Simulation summary

r²SCAN run on B at the Σ3 (110) twist grain boundary in bcc W, one solute atom per 0.85 nm² (remark: not checked against measurements) finished: free-surface segregation energy, ΔE_seg^FS, relative to interstitial solute in bulk W, for the lowest-energy site on either fracture surface (negative = segregation favored) = -2.55 eV